Computed values

r2SCAN+rVV10 gives PdSr4H3O3 in I4mm a volumetric mass density of 5.19 g/cm3, an energy above the convex hull of competing phases of 98 meV/atom, a cohesion energy of 4.36 eV/atom and a DOS(E_F) of 0.04 per eV per atom.
As measured, WSe2 (P63/mmc) has a Young's modulus of 258.6 GPa (monolayer). r2SCAN+rVV10 predicts that 2H-tungsten diselenide has a shear modulus of 28 GPa and an E-modulus of 72 GPa.
When HgS (phase not stated) is measured, the cohesive energy is 391 kJ/mol (heats of formation). When HgS (α (cinnabar), P3121) is measured, the density is 8.187 g/cm³. r2SCAN+rVV10 gives HgS (mercury sulfide) in Pnma a volumetric mass density of 7.93 g/cm3, an energy above the convex hull of competing phases of 25 meV/atom and a cohesion energy of 2.13 eV/atom.
Boltzmann equation in r2SCAN gives AlGaO3 in Pna21 an off-diagonal share of the lattice thermal conductivity at 300 K from r2SCAN Boltzmann transport of 17.34 %, a r2SCAN Boltzmann-transport lattice thermal conductivity anisotropy (highest/lowest direction) at 300 K of 1.23, a worst-direction phonon thermal conductivity k_ph at 300 K (Boltzmann transport, r2SCAN) of 3.95 W/mK, a mean relative phonon linewidth at 300 K (BTE, r2SCAN) of 1.73 % and an isotropic average of the lattice thermal conductivity at 300 K at the r2SCAN level of 4.29 W/mK.
HSE06 gives Al3CuSb2Te2 in P-4m2 a computed minimum direct band gap of 1.67 eV and a computed E_g (with SOC) of 1.43 eV.
r2SCAN gives Sn2Ag2Sr in I4/mmm a net spin moment of 0.0 μB/atom.
r2SCAN predicts that Ta3NbC4 in R-3m has a K_0 of 332 GPa.
rev-vdW-DF2 predicts that InScSb2B3N3Te6 in P3 has a formation energy from the elements of -0.8 eV/atom.